When the H interstitial at SiO2/polar Al0.25Ga0.75N interfaces (z = 2.6 Å into the Al0.25Ga0.75N from interface 2, Al0.25Ga0.75N N face (000-1) against SiO2, coordination 1 N (q = +1) and 3 Al (q = -1)) is calculated with r2SCAN (remark: one site in one model; a metastable level in HSE06; the H stays a proton, with its electrons on the stack's own atoms; its depth differs with its charge; the same calculation in HSE06 missed its lab check), the (0/-1) charge transition level above the VBM of Al0.25Ga0.75N is 1.88 eV.